First-principles data

r2SCAN meta-GGA predicts that a (102)-oriented surface of B2Fe5Ge (I4/mcm) has an E_surf of 2.06 J/m^2. DFT (PBEsol) gives a (011)-oriented surface of CoCuGe2Mn (Pmma) an E_surf of 1.71 J/m^2. r2SCAN meta-GGA predicts that the (20-21) surface of TiCo7 (P-6m2) has an E_surf of 2.23 J/m^2. r2SCAN meta-GGA predicts that a (100)-oriented surface of C15 Ru2Th has an E_surf of 1.91 J/m^2. r2SCAN meta-GGA gives a (201)-oriented surface of Ca2In (Pnma) an E_surf of 0.69 J/m^2. r2SCAN meta-GGA gives the (001) surface of TiO(SO4) (C2/c) an E_surf of 0.68 J/m^2. r²SCAN+rVV10 gives a (010)-oriented surface of As16S17 (P2) an E_surf of 0.17 J/m^2. r2SCAN meta-GGA predicts that a (10-10)-oriented surface of Mn3Ta (P3m1) has an E_surf of 2.27 J/m^2. r2SCAN meta-GGA gives a (01-12)-oriented surface of alpha-AlH6Li3 an E_surf of 0.47 J/m^2. r2SCAN meta-GGA predicts that a (101)-oriented surface of CaGe2Li (Pnma) has an E_surf of 0.73 J/m^2. r2SCAN meta-GGA predicts that a (001)-oriented surface of Bi4Sc5Se (I4/mmm) has an E_surf of 0.42 J/m^2. r2SCAN meta-GGA gives a (10-11)-oriented surface of C14 Fe2Zr (P6_3/mmc) an E_surf of 2.47 J/m^2. r2SCAN meta-GGA gives a (110)-oriented surface of Ag4Ge2HgS7 (Cc) an E_surf of 0.29 J/m^2. DFT (PBEsol) predicts that the (100) surface of MgRhSb (F-43m) has an E_surf of 1.29 J/m^2. r²SCAN+rVV10 predicts that a (51-2)-oriented surface of CuInMgTe3 (Cm) has an E_surf of 0.47 J/m^2. r2SCAN meta-GGA gives the (100) surface of Ti2Sn3O10 (P-421m) an E_surf of 1.21 J/m^2.